A Ga atom (neighbours O at 1.78, 1.87, 1.94 and 1.95 Å; nearest metal Ga at 2.84 Å; 3.63 Å from the defect) at an O vacancy (charge +2; the missing O was bonded to 3 Ga; nearest metals Ga at 2.3 Å, Ga at 2.4 Å, Ga at 2.7 Å, Zn at 2.9 Å and Ga at 3.1 Å) in amorphous GaZnO_x (Ga/Zn = 2/1) was studied in HSE06 ΔSCF on r2SCAN geometries (remark: not checked against measurements; a learned potential made the glass; includes a lasting rearrangement of the glass; without the cell's charged background, about 0.2 eV higher per unit of positive charge), where its core-electron binding energy shift ΔCEBE of Ga 2p from the Ga mean in the defect-free film equals 1.14 eV.
A Zn atom (bonded to 5 O; to 4 O without the defect; 2.44 Å from the defect) at interstitial H (charge -1; as a hydroxyl; nearest metals Zn at 2.4 Å, Ga at 2.6 Å, In at 2.7 Å, In at 2.8 Å and Ga at 3.0 Å) in amorphous In-Ga-Zn oxide (In:Ga:Zn = 2:3:1) was studied in r2SCAN (remark: not checked against measurements; a learned potential made the glass; it may ionize in a larger cell; metals trap two of the electrons, and in HSE06 such forms are almost never as stable as charge +1; without the cell's charged background, about 0.2 eV higher per unit of positive charge; with the core hole its sign may differ), where its Zn 1s BE shift (initial state only) vs. mean Zn BE of the defect-free film equals 0.00 eV and its initial-state Zn 1s core-level shift (CLS) from the same atom's binding energy in the pristine structure equals 0.01 eV.
the vapor-phase conversion of Ga(CH3)3 to Ga(CH3C(O)O)(CH3)2 by protonolysis with CH3C(O)OH (byproduct CH4) was studied in r2SCAN-D4//ωB97X-D3(BJ) (remark: the same calculation in ωB97M-V missed its lab check on activation energies), where its activation enthalpy ΔH‡ at 298 K for the singlet pathway from isolated reactants equals -52.2 kJ mol⁻¹.
Within HISS + transition-state theory with a kT/h prefactor, Ge dangling-bond defect of the Ge_2O≡Ge type near the interface of HfO2 on Ge(001) (0.4 Å into the Ge from interface 2, the lower (001) face of Ge against HfO2, total charge 0, reaction: Ge-H → H in one of that atom's back bonds) (remark: one path at one site in one model; not checked against measurements) is found to have a log10(k_forward [s⁻¹]), ZPE included, at 125 °C of -7.9, a log10(k_forward [s⁻¹]), ZPE included, at 400 °C of 0.8, a log10 of the reverse-reaction rate per second with zero-point vibrational energy correction, 125 °C of 5.0 and a log10 of the reverse-reaction rate per second with zero-point vibrational energy correction, 400 °C of 8.5.
Within harmonic transition-state theory on optB88-vdW//rev-vdW-DF2, the elementary step HCOOH* ⟶ HCOO* + H* on a Ru(0001) surface precovered with 2,3-dimethylbutadiene at 1.3 nm⁻² (1.59 nm² cell, dmbd: 2,3-dimethylbutadiene) (remark: the same calculation in rev-vdW-DF2 missed its lab check on clean surfaces' barriers) is found to have a log₁₀ of the forward rate constant k_f (s⁻¹) at 200 °C of 13.0, a log₁₀ of the forward rate constant k_f (s⁻¹) at 300 °C of 13.1, a log₁₀ of the forward rate constant k_f (s⁻¹) at 400 °C of 13.1 and a log10 of the reverse reaction rate per site in s⁻¹ at unit coverages and 300 °C of 2.9.
the reaction Rh(cod)(Cp)* → Rh(Cp)* + cod* on Rh(111) precovered with 7.6 O per nm² (1.57 nm² cell, cod: 1,5-cyclooctadiene) was studied in harmonic transition-state theory on RPBE//rev-vdW-DF2 (remark: the layer rearranges into a higher form than its reference, and a lower one may exist; the layer has a lower arrangement that the search missed; the saddle has no imaginary mode on a rigid slab; the search may have missed a lower arrangement of the layer; DFT didn't follow the whole path; may be too fast, as any rise to the separated fragments isn't counted; the reactant is unbound in this method, so this means little), where its log₁₀ of the forward rate constant k_f (s⁻¹) at 200 °C equals -13.7, its log₁₀ of the forward rate constant k_f (s⁻¹) at 300 °C equals -9.1 and its log₁₀ of the forward rate constant k_f (s⁻¹) at 400 °C equals -6.0.
Within ωB97M-V/SMD//B3LYP-D4, the second transition state in the aqueous cleavage of the Si-Si bond of SiF-Si at a corner of a ten-atom cage cut from silicon and capped with H, as on a (111) face (a cluster model of silicon) by NH2O⁻ (3 further explicit waters, etchant at 1 mol/L, associative path; at this point: Si-O forms and Si-Si breaks) is found to have an IAO charge on the central Si atom of 1.08 e, an IAO atomic charge on the departing Si atom of -0.34 e and a Si-O Wiberg bond order (forming bond) of 0.05.
Within rev-vdW-DF2 on r2SCAN+rVV10 geometries, the reaction B-N + HBr → B-Br + H-N of one molecule with one B-N bond in sp²-hybridized amorphous BN (one typical bond, r = 1.48 Å, θ(B–N–B) = 105°/108° to it, nearest neighbors of attacked B: 3 N, of leaving N: 3 B) (remark: not checked against measurements; the glass is a bond-switching model) is found to have an energy of the molecular precursor state relative to the gas-phase molecule plus the empty glass of 0.01 eV.
An O atom (bonded to 3 In and 1 Zn; 3.76 Å from the defect) at an O vacancy holding one H (charge -1; as H on metal; the missing O was bonded to 1 In and 2 Zn; nearest metals Zn at 1.9 Å, Zn at 2.0 Å, In at 2.4 Å, In at 2.7 Å and Zn at 2.8 Å) in amorphous In-Ga-Zn oxide (In:Ga:Zn = 5:1:6) was studied in r2SCAN (remark: not checked against measurements; a learned potential made the glass; metals trap two of the electrons, and in HSE06 such forms are almost never as stable as charge +1; without the cell's charged background, about 0.2 eV higher per unit of positive charge; with the core hole its sign may differ), where its O 1s BE shift (initial state only) vs. mean O BE of the defect-free film equals 0.37 eV and its initial-state O 1s core-level shift (CLS) from the same atom's binding energy in the pristine structure equals 0.41 eV.
N on O's site next to Ti on Zr's site in monoclinic ZrO2 (P21/c) (charge +3, on the O site with 3 Zr at 2.05 to 2.16 Å) was studied in r2SCAN, where its Bader atomic charge at a single Zr site (distance to defect centre: 3.0 Å) equals 2.64 e, its average net Bader charge of 2 oxygen atoms at a distance of 3.2 Å from the defect centre equals -1.31 e, its Bader atomic charge at a single O site (distance to defect centre: 3.3 Å) equals -1.33 e, its Bader atomic charge at a single Zr site (distance to defect centre: 3.3 Å) equals 2.65 e, its 2-atom average QTAIM charge for the lower-valued of 2 kinds of O site 3.4 Å from the defect centre equals -1.33 e and its net Bader charge of one oxygen atom located 3.4 Å from the center of the defect, for the higher-valued of 2 kinds of site there equals -1.29 e.
Within HSE06, Na on Al's site in alpha-Al2O3 (R-3c) (charge -1, spin 1/2, about C1 symmetry, nucleus: Al with 6 O at 1.86 to 1.97 Å, 2.92 Å from the atom with the most spin) (remark: the isotropic part lacks core polarization) is found to have a smallest-magnitude principal component of A(²⁷Al) of -5.23 MHz, an intermediate-magnitude principal component of A(²⁷Al) of -6.97 MHz and a largest-magnitude principal value of the ²⁷Al hyperfine tensor of -7.59 MHz.
Within HSE06-D3(BJ)//r2SCAN+rVV10, the reaction Y* + F* + Sn(acac)2(g) → Y(acac)* + SnF(acac)(g) at the added Y atom (originally bonded to 6 F) on YF3 (010) with one YF3 unit added (lateral cell area of 1.66 nm²) (remark: not checked against measurements) is found to have a ligand-uptake reaction energy of -0.71 eV.
Within r2SCAN with semicore states, a Ga atom (bonded to 4 O at 1.82 to 1.88 Å) in a-InGaZnO (In:Ga:Zn = 3:2:1) (non-defective cell, melt-quench realization 8) (remark: such values missed their lab check; a learned potential made the glass; the sign means little, as η is near 1) is found to have a ⁷¹Ga quadrupole coupling constant (C_Q) of 16.4 MHz.
A Ga atom (bonded to 5 O at 1.86 to 2.04 Å) (the lower in coupling of 2 such) in amorphous GaZnO_x (Ga/Zn = 5/1) (non-defective cell, melt-quench realization 8) was studied in LAK on r2SCAN geometries (remark: such values missed their lab check; a learned potential made the glass; the sign means little, as η is near 1), where its ⁷¹Ga quadrupole coupling constant (C_Q) equals -16.2 MHz.
The etch step HCl(g) → Cl (on 1 Zn) + H (on 1 S), with the surface's Zn-S parted (HCl splitting its H-Cl bond, starting over Zn and S) on bare zinc-blende ZnS(110) (1.22 nm² cell) was studied in r2SCAN+rVV10 (remark: its k-points omit Γ, so the gap may be too wide), where its position of the slab's highest filled level prior to reaction, with the vacuum level set to zero equals -6.51 eV and its vacuum-referenced lowest unoccupied eigenvalue of the slab prior to the step equals -2.91 eV.
the gas-phase dissociative ionization e⁻ + PtCpMe3 → PtCpMe2⁺ + CH3 + 2 e⁻ was studied in PBE0-D3(BJ)//ωB97X-D3(BJ) (remark: not checked against measurements), where its thermochemical reaction threshold ΔE(0 K) equals 9.08 eV.
sphalerite-type AlN with Ca and Sn occupying 25% and 25% of the cation sublattice, respectively (relaxed lattice parameters and positions (zero stress), one Al24Ca12Sn12N48 SQS, no configurational averaging) was studied in r2SCAN (remark: not checked against measurements), where its a equals 4.727 Å.
Within HSE06 on r2SCAN geometries, an In atom (neighbours O at 2.07, 2.07, 2.08, 2.13 and 2.23 Å; nearest metal Zn at 3.25 Å; 2.8 Å from the defect) at interstitial H (charge +1; as a hydroxyl; nearest metals Zn at 2.3 Å, In at 2.6 Å, In at 2.7 Å, In at 2.8 Å and In at 3.0 Å) in amorphous InZnO_x (In/Zn = 2/1) (remark: such values missed their lab check, which had only other elements; a learned potential made the glass; the sign means little, as η is near 1) is found to have an indium-115 quadrupolar coupling C_Q of -203 MHz and a quadrupole asymmetry parameter η of 0.97.
Within PBE0-D4//rev-vdW-DF2, the sublimation Ag2(thd)2(PEt3)2(s) → Ag2(thd)2(PEt3)2(g) (P-1 molecular crystal with 2 formula units in the primitive unit cell) (remark: the same calculation in rev-vdW-DF2 missed its lab check on differences between like compounds) is found to have a latent heat of sublimation at 298 K of 167.3 kJ mol⁻¹.
Within r2SCAN, a Ga atom (bonded to 5 O; 3.68 Å from the defect) at an O vacancy holding one H (charge +1; as H on metal; the missing O was bonded to 1 In and 2 Ga; nearest metals Ga at 1.9 Å, In at 2.3 Å, Ga at 2.5 Å, Ga at 2.8 Å and Ga at 3.5 Å) in amorphous In-Ga oxide (In:Ga = 1:2) (remark: not checked against measurements; a learned potential made the glass; without the cell's charged background, about 0.2 eV higher per unit of positive charge; with the core hole its sign may differ) is found to have a Ga 1s BE shift (initial state only) vs. mean Ga BE of the defect-free film of -0.23 eV and an initial-state Ga 1s core-level shift (CLS) from the same atom's binding energy in the pristine structure of -0.02 eV.
scission of surface-bound SiClCH2CHCH2 into surface-bound CH2CHCH2 and SiCl on the Co/Si termination of CoSi2(110) was studied in rev-vdW-DF2, where its carbon-silicon distance in the activated complex (bond being broken) equals 2.33 Å, its transition-state imaginary-mode wavenumber with immobile slab atoms, sign dropped equals 124 1/cm, its total net Bader charge of the adsorbed species in the TS geometry equals -1.17 e and its zero-point energy correction to the forward activation energy equals -0.05 eV.
3L GaSe (AbbA BccB CaaC) (site letters run upward through the stack, cations lowercase and anions uppercase) was studied in optB86b-vdW (remark: not checked against measurements; sensitive to the choice of valence shells), where its areal binding energy per interlayer interface equals 18.71 meV/Å^2.
Within r2SCAN+rVV10, the band of the bend of SiH bonded to three Si (the lower in wavenumber of 2 such; one mode per cell) at the reacting site after the step BH3(g) → BH2* + H* (at neighbouring atoms of two dimers in one row (bare Si and bare Si)) on Si(001)-(2×1) slab with the remaining surface sites passivated by hydrogen (lateral cell size 2.4 nm²) (remark: the product may have lower forms) is found to have a band position (harmonic approximation) of 607 1/cm and an ω_harm (D in place of H) of 457 1/cm.
gaseous Ti(C5Me5)H3 (name: trihydrido(pentamethylcyclopentadienyl)titanium) was studied in ωB97X-D3(BJ), where its stockholder (Hirshfeld) charge on Ti equals 0.33 e, its Hirshfeld charge on the pentamethylcyclopentadienyl ligand equals 0.15 e and its Hirshfeld partial charge of each terminal H ligand at the Ti center equals -0.16 e.